Calculated properties

| compound | space group | case | theory | result |
|---|---|---|---|---|
| TaRuAs | F-43m, No. 216 | As vacancy defect (VAs), under the most favorable growth conditions for the defect | r2SCAN with HSE06 band edges | formation energy with Fermi level in mid gap 4.41 eV |
| Nb4Cr2Si5 | Ibam, No. 72 | neutral Nb vacancy defect (VNb), 8j, frac. coords. 0.24 0.44 0, μ_Nb at the Nb-rich limit | r²SCAN | unrelaxed formation energy 2.86 eV; change of net moment 0.0 μB |